RbInS2 (I-4m2), in the KInS2 lattice by DSH → calculated smallest direct gap 3.683 eV
InScGe2O7 (C2) by r²SCAN50 → calculated smallest direct gap 8.277 eV
HfSnGe2O8 (Cm) by DFT (r2SCAN) → calculated smallest direct gap 3.572 eV
Ca2Y2AgAuSe2Te4 (Amm2) by hybrid DFT (HSE06) → calculated smallest direct gap 1.580 eV, hole mass (harmonic mean over directions) 0.411 m_e
La4Ge2Br3Cl (Cm) by rev-vdW-DF2 → calculated smallest direct gap 0.194 eV
RbKBr2 (Fm-3m), on the lattice of RbKCl2 by DFT-LDA → calculated smallest direct gap 4.913 eV
Mg3Zn4S7 (R3m), on the lattice of Mg3Zn4Se7 by hybrid DFT (HSE06) → calculated smallest direct gap 2.766 eV
spinel zinc gallate by DSH → calculated smallest direct gap 5.964 eV